DFT results

- bcc Mo symmetric tilt Σ9 (221)/[1-10] GB with S solute, site of lowest segregation energy, one solute atom per 0.89 nm²: r2SCAN meta-GGA shortest S–Mo interatomic distance involving the solute 2.36 Å, Bader partial charge of the S impurity atom -1.20 e, V_Voronoi of the S solute 14.0 Å^3